We ran DFT-HSE06 on Cd2Zn3Se5 (I-4m2) (+3.6% biaxial strain in the (001) plane, other dimensions held) and found that its theoretical direct band gap is 1.637 eV, its directionally averaged hole effective mass (harmonic mean) is 0.280 m₀, its strain energy is 23.08 meV/atom and its average of the two in-plane principal stresses (tension taken as positive) is 3.753 GPa. We ran DFT-PBEsol on ScBiO3 (scandium bismuth oxide) (P-3m1) and found that its theoretical direct band gap is 1.930 eV. When C6H9N3S2 (P21) (+3% biaxial strain in the (001) plane, other dimensions held) is calculated with DD-r²SCANH, the theoretical direct band gap is 4.328 eV. When Mo2VReTe8 (molybdenum vanadium rhenium telluride) (Imm2) is calculated with mBJ, the theoretical direct band gap is 0.783 eV.